Computed values

Q: What does Boltzmann equation in PET-MAD, on a structure that the potential relaxed and DFT didn't give for CsGaOCl2 (space group Pbcm) (temperature: 300)?
A: The share of the lattice thermal conductivity that is tunnelling between modes at 300 K by the Boltzmann equation in a learned potential is 16 %, the share of the heat-carrying phonons' scattering that is by four-phonon collisions at 300 K by the Boltzmann equation in a learned potential is 17 % and the free path beyond which half of the heat is carried at 300 K by the Boltzmann equation in a learned potential is 5.0 nm.

Task: estimate the Boltzmann equation in PET-MAD, on a structure that the potential relaxed and DFT didn't result for Mg$_3$ZrN$_3$F (space group Pm$\bar{3}$m, no. 221) (temperature: 300).
Answer: share of the lattice thermal conductivity that is tunnelling between modes at 300 K by the Boltzmann equation in a learned potential 3 %, share of the heat-carrying phonons' scattering that is by four-phonon collisions at 300 K by the Boltzmann equation in a learned potential 7 % and free path beyond which half of the heat is carried at 300 K by the Boltzmann equation in a learned potential 79.2 nm

Q: What does Boltzmann equation in PET-MAD, on a structure that the potential relaxed and DFT didn't give for Li$_2$B$_2$S$_5$ (space group Cmcm, no. 63) (temperature: 300)?
A: The share of the lattice thermal conductivity that is tunnelling between modes at 300 K by the Boltzmann equation in a learned potential is 9 %, the share of the heat-carrying phonons' scattering that is by four-phonon collisions at 300 K by the Boltzmann equation in a learned potential is 12 % and the free path beyond which half of the heat is carried at 300 K by the Boltzmann equation in a learned potential is 17.1 nm.

Q: What does Boltzmann equation in PET-OMAD, on a structure that the potential relaxed and DFT didn't give for Cs$_3$Li$_3$BiSb (space group R3m, no. 160) (temperature: 300)?
A: The share of the lattice thermal conductivity that is tunnelling between modes at 300 K by the Boltzmann equation in a learned potential is 23 %, the share of the heat-carrying phonons' scattering that is by four-phonon collisions at 300 K by the Boltzmann equation in a learned potential is 21 % and the free path beyond which half of the heat is carried at 300 K by the Boltzmann equation in a learned potential is 2.7 nm.